Simulation summary

* iron(III) tantalate (C2/m, monoclinic): r2SCAN+U average Bader charge of Fe 1.97 e, average Bader charge of Ta 3.01 e, average Bader charge of O -1.24 e
* CoPd5Cu6 (Immm, orthorhombic): r²SCAN average Bader charge of Co 0.33 e, average Bader charge of Pd -0.30 e, average Bader charge of Cu 0.19 e
* Fr2AgBiF6 (Fm-3m, cubic): r²SCAN average Bader charge of Fr 0.93 e, average Bader charge of Ag 0.79 e, average Bader charge of Bi 2.18 e, average Bader charge of F -0.81 e
* Cs4Co3F10 (P-1, triclinic): r2SCAN+U average Bader charge of Cs 0.92 e, average Bader charge of Co 1.51 e, average Bader charge of F -0.82 e